First-principles data

Calculations on Ga2NAs in P3m1 with r²SCAN yield an electronic density of states near the Fermi level (within about 0.4 eV) of 0.106 states/eV per atom.
Calculations on a neutral interstitial carbon atom in Ta2BP in R-3m (28 atoms/cell) with r2SCAN+D3(BJ) yield an electronic density of states near the Fermi level (within about 0.4 eV) of 0.331 states/eV per atom.
With WC, we obtain for Cu3AuMg2 in R-3m (-0.75% biaxial strain in the (0001) plane ({111} of the parent cubic lattice)) an electronic density of states near the Fermi level (within about 0.4 eV) of 0.379 states/eV per atom.
With PBE, we obtain for a neutral carbon vacancy defect (site 2 of 3) in NbTaTiC3 in Imm2 (30 atoms/cell) an electronic density of states near the Fermi level (within about 0.4 eV) of 0.307 states/eV per atom.